{"compound": "clean Ir(111)", "system": "I atom (bonded to Hf, and to Ir of the surface; one of 3 alike) of intact adsorbed HfI4, areal coverage of 0.98 per square nanometer", "method": "RPBE ΔSCF on r²SCAN+rVV10 geometries", "remark": "not checked against measurements; partly dissociated, with a bond stretched by over 18%; at best metastable, as a reacted form is lower", "I 3d5/2 binding energy plus the adsorbate-free surface's work function minus the 3d5/2 binding energy of I bonded to Hf in gaseous HfI₄ [eV]": -1.25}
{"compound": "pristine RuAl(110)", "system": "I atom (bonded to Si, and to 2 Ru and Al of the surface; one of 2 alike) of intact adsorbed SiI4, areal coverage of 1.00 per square nanometer", "method": "RPBE ΔSCF on r²SCAN+rVV10 geometries", "remark": "not checked against measurements; at best metastable, as a reacted form is lower", "I 3d5/2 binding energy plus the adsorbate-free surface's work function minus the 3d5/2 binding energy of I bonded to Si in gaseous SiI₄ [eV]": -1.94}
{"compound": "0.25 ML O(hcp)/Ru(0001)-(2×2)", "system": "I atom (bonded to 3 Ru of the surface; one of 3 alike) of reacted TiI4 (split into ITi (on O and Ru) and 3 × I (on Ru)), areal coverage of 0.99 per square nanometer", "method": "RPBE ΔSCF on r²SCAN+rVV10 geometries", "remark": "not checked against measurements; other products may be lower", "core-level I 3d5/2 binding-energy shift (relative to I bonded to Ti in gaseous titanium tetraiodide, after adding the adsorbate-free surface's work function) [eV]": -1.30}
{"compound": "amorphous Al₂O₃ with 7.2 OH groups/nm²", "system": "I atom (bonded to Hf; one of 3 alike) of intact adsorbed HfI4, areal coverage of 0.90 per square nanometer", "method": "r²SCAN ΔSCF on r²SCAN+rVV10 geometries", "remark": "not checked against measurements; one small patch, and a learned potential made the glass; the surface is metastable, as it has a lower form; a bond of the surface opens", "I 3d5/2 BE shift (reference: I attached to Hf in HfI₄ vapor) [eV]": -2.99, "I 3d5/2 initial-state shift vs. Hf-bound I in HfI₄(g) [eV]": -2.18, "screening term in ΔEB(I 3d5/2) relative to Hf-bound I in HfI₄(g) [eV]": -0.81}